CH3CH(CH3)CH(CH3)CH3/RuAl(110) with mixed Al/Ru termination by rev-vdW-DF2 (remark: this method missed its lab check) => adsorption energy E_ads (negative = bound) -0.78 eV, formation energy ΔEf with respect to gaseous CH4 and H2 2.39 eV